BiTeSe3 (P1, #1)
functional: r2SCAN+rVV10
shear modulus: 8 GPa
Young's modulus: 22 GPa

La5IrAu2 (Pbam, #55)
functional: r2SCAN+rVV10
shear modulus: 15 GPa
Young's modulus: 40 GPa

Ba3In2O6 (Pmc2_1, #26)
functional: DFT (r2SCAN)
shear modulus: 36 GPa
Young's modulus: 96 GPa

Sc6WO12 (R-3)
functional: DFT (r2SCAN)
shear modulus: 83 GPa
Young's modulus: 217 GPa

Bi4B6O15 (C2/c, #15)
functional: r2SCAN+rVV10
shear modulus: 69 GPa
Young's modulus: 178 GPa

V5Si4 (P4_12_12, #92)
functional: DFT (r2SCAN)
shear modulus: 90 GPa
Young's modulus: 229 GPa

Li3NdTe3 (R-3)
functional: r2SCAN+rVV10
shear modulus: 18 GPa
Young's modulus: 45 GPa

ilmenite-type MnGeO3 (R-3)
functional: r2SCAN+U
shear modulus: 70 GPa
Young's modulus: 186 GPa

Pd4InSb (Pnma, #62)
functional: DFT (r2SCAN)
shear modulus: 31 GPa
Young's modulus: 86 GPa

Ta4NiGa (P4/mcc, #124)
functional: DFT (r2SCAN)
shear modulus: 132 GPa
Young's modulus: 328 GPa

Sr3Pd4Sb4 (Immm, #71)
functional: DFT (r2SCAN)
shear modulus: 37 GPa
Young's modulus: 96 GPa

Ruddlesden–Popper Ba3Zr2O7
functional: r2SCAN+rVV10
shear modulus: 72 GPa
Young's modulus: 183 GPa

CdAlBiTe (Pmn2_1, #31)
functional: DFT (r2SCAN)
shear modulus: 19 GPa
Young's modulus: 50 GPa

ZnTi6N4 (Cmcm, #63)
functional: r2SCAN+rVV10
shear modulus: 130 GPa
Young's modulus: 327 GPa

PbTi2O6 (Pbcn, #60)
functional: DFT (r2SCAN)
shear modulus: 75 GPa
Young's modulus: 199 GPa

rhombohedral LaAlO3 (R-3c)
functional: r2SCAN+rVV10
shear modulus: 113 GPa
Young's modulus: 287 GPa

Li5Cu4P6 (Immm)
functional: DFT (r2SCAN)
shear modulus: 44 GPa
Young's modulus: 110 GPa

Ba2SnTe5 (Pnma, #62)
functional: r2SCAN+rVV10
shear modulus: 19 GPa
Young's modulus: 46 GPa

Ca8La8Mn7Fe8ScO48 (P1, #1)
functional: r2SCAN+U
shear modulus: 88 GPa
Young's modulus: 227 GPa

ZrAgBe (Cmcm, #63)
functional: DFT (r2SCAN)
shear modulus: 60 GPa
Young's modulus: 155 GPa

Ag8Cd3Sn4VSe12S4 (Cm, #8)
functional: r2SCAN+rVV10
shear modulus: 12 GPa
Young's modulus: 33 GPa

AgCdVO4 (Pnma, #62)
functional: DFT (r2SCAN)
shear modulus: 32 GPa
Young's modulus: 86 GPa

X2-Y2SiO5 (C2/c)
functional: DFT (r2SCAN)
shear modulus: 63 GPa
Young's modulus: 155 GPa
measured: shear modulus = 47 GPa (X2, ceramic), Young's modulus = 123 GPa (X2, ceramic)

Nd2PtSi2 (C2/m, #12)
functional: DFT (r2SCAN)
shear modulus: 48 GPa
Young's modulus: 124 GPa

theta-aluminum(III) oxide (C2/m, #12)
functional: DFT (PBEsol)
shear modulus: 102 GPa
Young's modulus: 259 GPa
measured: Al2O3 (R-3c): shear modulus = 163 GPa (ceramic, pore-free); Al2O3 (phase not stated): Young's modulus = 380 GPa (whisker)

K2HgGeTe4 (I-42m, #121)
functional: DFT (r2SCAN)
shear modulus: 10 GPa
Young's modulus: 25 GPa

Cs2CaH4 (I4/mmm, #139)
functional: DFT (r2SCAN)
shear modulus: 11 GPa
Young's modulus: 26 GPa

kutnohorite CaMn(CO3)2
functional: DFT (r2SCAN)
shear modulus: 39 GPa
Young's modulus: 102 GPa

CaMg8Ga4 (I4/mmm, #139)
functional: r2SCAN+rVV10
shear modulus: 27 GPa
Young's modulus: 69 GPa

Lu4Zr3O12 (P-1, #2)
functional: DFT (r2SCAN)
shear modulus: 80 GPa
Young's modulus: 209 GPa

TbMn2Si2 (I4/mmm, #139)
functional: DFT (r2SCAN)
shear modulus: 73 GPa
Young's modulus: 170 GPa

MnFe4Al3 (P4/mmm, #123)
functional: DFT (r2SCAN)
shear modulus: 71 GPa
Young's modulus: 179 GPa